Mg4MnO5 (space group P-6m2); r2SCAN+U; formation energy per atom -2.78 eV per atom
Sr2MnGaO5 (space group Cmc21); r²SCAN; formation energy per atom -2.57 eV per atom
Cu2GeTe3 (space group Cc); HSE06; formation energy per atom -0.20 eV per atom; vs experiment: Cu2GeTe3 (phase not stated): formation enthalpy = -92 kJ/mol (298 K, EMF)
NaMgAs (space group Pnma); HSEsol; formation energy per atom -0.73 eV per atom